Computed values

* methyl-terminated amorphous SiO2 with residual OH (2.8 Si-CH3 and 1.4 OH per nm²), a model of SiOCH, reaction O-H* + HfCp2Me2 → O-Hf(C5H5)Me2* + CpH (HfCp2Me2 = bis(cyclopentadienyl)dimethylhafnium), 1.45 nm² cell: optB88-vdW//r2SCAN+rVV10 (remark: not checked against measurements; one patch of a glass that a learned potential made; the slab may have a lower form) reaction energy (from the separated reactants to the adsorbed products) -1.22 eV, reaction energy (from the separated reactants to the separated products) -0.62 eV, desorption energy of the gaseous product 0.60 eV
* Ru(0001) with 1.0 Cl per nm² on its terrace, etch step *Ru + *Cl → RuCl(g) (the Ru is an adatom, and takes Cl from the terrace), 1.01 nm² cell: RPBE//r2SCAN+rVV10 (remark: not checked against measurements) reaction energy (to the adsorbed product in its lowest form found) -0.34 eV